DFT results

Within G0W0@r2SCAN (with r2SCAN's spin-orbit coupling added), AgZn2InTe4 (silver zinc indium telluride) in I-42m is found to have a computed least direct gap by G0W0 with spin-orbit coupling of 1.40 eV and a computed excess of the least direct gap over the band gap by G0W0 with spin-orbit coupling of 0.00 eV.
Within r²SCAN, Sc4Fe4Ge7 (scandium iron germanide) in I4/mmm is found to have a volume of 15.7 Å³ per atom.
Within r2SCAN+rVV10, the (001) face of β-molybdenum ditelluride is found to have a surface energy of 0.18 J/m².
rutile-type zinc fluoride was studied in r²SCAN, where its energy of formation equals -2.59 eV per atom. Experiment gives it a formation enthalpy of -176 kcal/mol, or -2.54 eV/atom (rutile).
Within r²SCAN, Sc2Ni3Si (scandium nickel silicide) in P6_3/mmc is found to have a volume of 13.6 Å³ per atom.
Mn7Sb10O18Cl8 in P-1 was studied in r2SCAN+U+rVV10, where its net moment equals 0.00 μB per atom.
Y5AsSe4 in Immm was studied in r2SCAN+rVV10, where its elongation of the equilibrium shape equals 1, its flatness of the equilibrium shape equals 1.004, its mean surface energy of the equilibrium shape equals 0.76 J/m², its formation energy of a 5 nm particle equals -1.863 eV per atom and its sphericity of the equilibrium shape equals 0.81.
Hydrogen at an interstitial site in LaBiO3 (lanthanum bismuth oxide) in R3c was studied in the study of a defect (r2SCAN, against HSE06's band edges), where its defect's formation energy in mid-gap, under the growth that favours it equals 0.89 eV.
Cu8Mg16In7MoSe32 in P1 was studied in r2SCAN+rVV10, where its computed band gap equals 0.19 eV.
Mg2HgSe3 (magnesium mercury selenide) in P-4m2 was studied in G0W0@r2SCAN (with r2SCAN's spin-orbit coupling added), where its computed least direct gap by G0W0 with spin-orbit coupling equals 1.71 eV and its computed excess of the least direct gap over the band gap by G0W0 with spin-orbit coupling equals 0.00 eV.
Within the study of doping limits (r2SCAN+rVV10, against HSE06's band edges), HoAgTe2 in P-421m is found to have a n-type doping limit below the conduction-band bottom of 0.57 eV and a p-type doping limit above the valence-band top of -0.22 eV.
The (111) face of bixbyite indium oxide in Ia-3 was studied in band alignment in G0W0 (on r2SCAN's bands), where its ionisation energy by G0W0 at the most stable face equals 8.07 eV. When In2O3 (Ia-3) is measured, the ionisation energy is 8.15 eV.
BaPdGe3 (barium palladium germanide) in I4mm was studied in r2SCAN+rVV10, where its density equals 7.14 g/cm³, its energy above competing phases equals -52 meV/atom, its cohesive energy equals 4.38 eV/atom and its states at Fermi level equals 0.34 per eV per atom.
Ni9O10 (nickel oxide) in P-1 was studied in r2SCAN+U, where its volume equals 9.4 Å³ per atom.
Li16Fe8AlB7O32 in C2 was studied in HSE, where its net moment equals 0.00 μB per atom.
Lithium on the magnesium site in MgZnSe2 (magnesium zinc selenide) in P-4m2 was studied in the study of a defect (r2SCAN+rVV10, against HSE06's band edges, with one trapped carrier's self-interaction removed), where its dopant's formation energy in mid-gap equals 0.13 eV.
zircon-type neodymium chromate(V) was studied in r2SCAN+U, where its lowest optical vibration at Γ equals -126 cm⁻¹.
The (010) face of Mg40Zn7GeN32 in Imm2 was studied in r²SCAN, where its ionization potential equals 3.34 eV.
Within r²SCAN, the Mn-Ru-Be compound MnRuBe4 in F-43m is found to have a net moment of 0.51 μB per atom.
Within BEEF-vdW, on RPBE's structures, the (001) face of Gd-Cd-Sn compound GdCd2Sn in P4/mmm is found to have an adsorption energy of H by BEEF-vdW of 0.12 eV.
Within r²SCAN, Na2TiF5 in P21/c (remark: the magnetic order is undecided) is found to have a largest atomic moment of 0.71 μB, a magnetisation of 0.11 T and a lead of parallel spins over the best other order of 0.0 meV per magnetic atom.
Within the study of adsorption in HSE06+D4 (starting from r2SCAN's structures), the (10-10) surface of GaZr4N3 in P63/mmc is found to have an adsorption energy of H by HSE06+D4 of -0.85 eV, an adsorption energy of N by HSE06+D4 of -1.89 eV and an adsorption energy of H less that of N by HSE06+D4 of 1.04 eV.
Within HSE, ZnBeO2 (zinc beryllium oxide) in I-42d is found to have a volume of 9.0 Å³ per atom.
Within r2SCAN0, Mg15TiSi8O32 in R-3m is found to have a density of 3.68 g/cm³ and an energy above competing phases of 63 meV/atom.